First-principles data

Compound  Space group  Method  Shear modulus [GPa]  E-modulus [GPa]  Poisson coefficient  D_calc [g/cm3]  B [GPa]  Elastic anisotropy index Aᵁ
titanium ruthenium boride (Ti2RuB2)  No. 127  r2SCAN  199  473  0.19  6.67  252  0.07
Ba-Ca-Ga compound Ba2CaGa2  No. 166  r2SCAN  10.5  27.2  0.30  4.41  22.1  3.8
Sr3LaPd4  P4/mmm  r2SCAN  20.6  54.1  0.32  6.76  49.0  0.47
scandium titanium nitride (Sc5TiN6)  No. 12  r2SCAN  178  423  0.19  4.50  227  0.01